Simulation summary

[PBE0-D3(BJ)//ωB97X-D3(BJ)] the gas-phase dissociative ionization e⁻ + AlMe2(CH2Ph) → AlMe(CH2Ph)⁺ (rearranged) + CH3 + 2 e⁻ (remark: not checked against measurements): thermochemical threshold energy at 0 K = 9.16 eV
[HSE06 on r2SCAN+rVV10 geometries] Zn/Ta co-substituted wurtzite AlN with cation-site fractions of 33.3% Zn and 16.7% Ta, zero stress, one Al24Zn16Ta8N48 SQS supercell, best unconstrained minimum-energy path found for switching 48 f.u. (remark: not checked against measurements): switching barrier = 31.8 meV per formula unit
[r2SCAN+rVV10] amorphous SiO2 bearing 4.1 OH groups per square nanometer, surface O atom (bonded to Si, and to Si of the adsorbate; 0.4 Å below the adsorbate-free surface's top heavy atom) beside the adsorbed product of the step O-H* + SiMe2(NMe2)2 → O-SiMe2(NMe2)* + HNMe2, coverage = 0.69/nm2 (remark: one small patch, and a learned potential made the glass; the surface is metastable, as it has a lower form; the product may have lower forms): bond length O-Si = 1.60 Å, bond length O-Si (to the adsorbate) = 1.64 Å
[r2SCAN-D4//ωB97X-D3(BJ)] gaseous Ti(SH), name: (sulfanyl)titanium (remark: not checked against measurements): adiabatic ionization energy = 6.81 eV, vertical electron affinity = 0.80 eV, adiabatic electron affinity = 0.81 eV, anion vertical detachment energy = 0.87 eV
[scalar-relativistic LDA] two-atom system of uncharged H and Lu in free space, lowest unrestricted SCF solution located (remark: unlike r2SCAN's): net number of unpaired spins (0.5 Å apart) = 0.00
[r2SCAN-D4//ωB97X-D3(BJ)] gaseous NbF2Cl⁻, quartet, anion of: chlorodifluoroniobium (remark: a ground state's spin is unsure): electronic energy of the doublet relative to the quartet = 0.17 eV
[HSE06] Si-I, vacancy-assisted diffusion of substitutional As on Si sites, path: the lowest for long-range travel, charge -1 (remark: a change of spin could lower the barrier; the same calculation in r2SCAN missed its lab check): migration volume (positive if pressure raises the barrier) = -11.0 Å³, slope of the migration barrier with tensile biaxial strain in the (001) plane (minimum over orientations) = 61 meV/%, slope of the migration barrier with tensile biaxial strain in the (001) plane (maximum over orientations) = 105 meV/%, slope of the migration barrier with tensile strain under uniaxial stress along [110] (minimum over orientations) = -38 meV/%, slope of the migration barrier with tensile strain under uniaxial stress along [110] (maximum over orientations) = 96 meV/%
[RPBE//rev-vdW-DF2] reaction MeCpH* → (MeCp)* + H* on Al/Sc-terminated Al3Sc(111), MeCpH: 1-methylcyclopentadiene: activation barrier from the adsorbed reactant = 0.39 eV, energy of the transition state relative to the gas-phase reactant = 0.37 eV